{"formula": "AuSn₄Sb", "sg": "R3̄m, no. 166", "xc": "HSE06", "calculated band gap [eV]": 0.00}
{"formula": "C₂H₆N₁₀S₂", "sg": "P1̄, no. 2", "xc": "AK13", "average electronic part of the relative permittivity": 3.083, "direction-averaged n(0)": 1.756}
{"formula": "NaCuHgSnTe₄", "sg": "I4̄, no. 82", "xc": "SevenNet-0 (machine-learned potential)", "elastic constant C44 [GPa]": 9.58, "Voigt-Reuss-Hill Poisson ratio ν_VRH": 0.391, "longitudinal sound speed in the polycrystalline material [km s⁻¹]": 2.661, "aggregate shear-wave velocity V_S [km s⁻¹]": 1.127, "elastic-constant Debye temperature T_D [K]": 115.9}
{"formula": "Nb₂Si₃C₅", "sg": "I4̄m2, no. 119", "case": "-1.2% (001) biaxial strain", "xc": "r²SCAN", "calculated band gap [eV]": 0.00}
{"formula": "Ru4NiAl5", "sg": "C2/m", "xc": "LDA", "density of states within about 0.2 eV of the Fermi energy [states/eV per atom]": 0.521}
{"formula": "NbRuSi", "sg": "P6̄2m, no. 189", "xc": "LDA", "remark": "doubtful: it includes the strain energy of another functional's geometry", "formation energy [eV/atom]": -0.67}
{"formula": "ZrGaAl₂", "sg": "I4/mmm, no. 139", "xc": "MS1", "remark": "doubtful: it includes the strain energy of another functional's geometry", "formation energy [eV/atom]": -0.54}
{"formula": "AgCuHgGeS₄", "sg": "I4̄, no. 82", "xc": "sX-LDA", "calculated band gap [eV]": 1.13}
{"formula": "B3Al5Sb7As", "sg": "R3m", "xc": "HSE06", "calculated minimum direct band gap [eV]": 0.342}
{"formula": "Ni3Ga2Se2", "sg": "R-3m", "xc": "PET-OMat-S (machine-learned potential)", "formation energy [eV/atom]": -0.29}
{"formula": "Cd5SSeTe3", "sg": "Cm", "case": "+1.5% biaxial strain in the (001) plane", "xc": "Stillinger-Weber (force field)", "energy relative to the unstrained structure [meV/atom]": 3.265, "mean in-plane stress (negative in compression) [GPa]": 1.130}
{"formula": "LaGe", "sg": "Cmcm, no. 63", "xc": "LDA", "density of states within about 0.2 eV of the Fermi energy [states/eV per atom]": 0.890, "average electron speed at the Fermi level [10⁵ m/s]": 3.063}
{"formula": "Nb₃Ru", "sg": "Pm3̄n, no. 223", "case": "+1% [111] uniaxial strain, lateral dimensions fixed", "xc": "HSE06", "calculated band gap [eV]": 0.00}
{"formula": "TaW2B4", "sg": "Immm", "case": "+3.38% shear strain between [100] and [010]", "xc": "r²SCAN", "avg. NN distance r_NN [Å]": 2.037, "shortest B nearest-neighbour distance [Å]": 1.823, "maximum first-shell bond length around boron [Å]": 1.825}
{"formula": "V₃Rh₂Pt", "sg": "P4/mmm, no. 123", "xc": "PBEsol", "density of states within about 0.2 eV of the Fermi energy [states/eV per atom]": 1.018, "G_H [GPa]": 123.7, "Young's modulus E in the Hill approximation [GPa]": 320.6, "elastic constant C11 [GPa]": 499.9, "elastic constant C12 [GPa]": 108.3, "elastic constant C13 [GPa]": 179.1}
{"formula": "hexagonal CrSi₂", "case": "-0.75% (0001) biaxial strain", "xc": "LC-ωPBE", "calculated minimum direct band gap [eV]": 6.175, "measured": "unstrained CrSi2 (P6222): smallest direct gap 0.67 eV (optical absorption)"}
{"formula": "Mg₂HgZnS₄", "sg": "Cm, no. 8", "xc": "PBEsol", "directionally averaged hole effective mass (harmonic mean) [m0]": 0.364}
{"formula": "BaPdF₅", "sg": "Immm, no. 71", "case": "-0.5% (001) biaxial strain", "xc": "r²SCAN", "a-axis lattice constant [Å]": 4.368, "b lattice parameter [Å]": 6.681, "c lattice constant [Å]": 8.939, "crystal density [g/cc]": 4.312, "avg. NN distance r_NN [Å]": 2.064, "shortest Ba nearest-neighbour distance [Å]": 2.532}
{"formula": "Ni6AlTe2", "sg": "I4mm", "case": "+3% uniaxial strain along [001]", "xc": "MS-PBEl", "density of states within about 0.2 eV of the Fermi energy [states/eV per atom]": 0.582}
{"formula": "MoCoGaC", "sg": "P3̄m1, no. 164", "xc": "PBEsol", "bulk modulus B_0 [GPa]": 205}
{"formula": "RuMo₅Cu₂", "sg": "P6̄m2, no. 187", "xc": "PET-OMat-S (machine-learned potential)", "lowest optical phonon frequency at Γ (imaginary shown as negative) [1/cm]": -48.03}
{"formula": "Cs₂SiH₆", "sg": "Fm3̄m, no. 225", "case": "-2% [001] uniaxial strain", "xc": "LDA", "conduction-band effective mass [m0]": 0.41}
{"formula": "C₂H₆Te₆", "sg": "P2₁/c, no. 14", "xc": "MS1", "remark": "doubtful: it includes the strain energy of another functional's geometry", "formation energy [eV/atom]": 0.45}
{"formula": "HfMoW₂Si₄", "sg": "Pmmm, no. 47", "xc": "HSE06", "density of states within about 0.2 eV of the Fermi energy [states/eV per atom]": 0.437}